Calculated properties

HSE06 gives La<sub>2</sub>PdPtIn<sub>2</sub>Ga<sub>4</sub> in C222 an energy of formation of -0.80 eV per atom.

r2SCAN+SOC gives Gd<sub>2</sub>Si<sub>2</sub>O<sub>7</sub> in C2/m a largest spin moment on one atom of 6.732 μB and a largest orbital moment on one atom, in size of 0.004 μB.

MACE-MPA-0 (machine-learned potential) gives Ca<sub>2</sub>SeH<sub>2</sub> in I4/mmm a bulk modulus of 52 GPa.

DD-r2SCANH gives Cs<sub>2</sub>LiAlCl<sub>6</sub> in Fm-3m ((111) in-plane biaxial strain of +2.25%) a calculated smallest direct gap of 7.275 eV.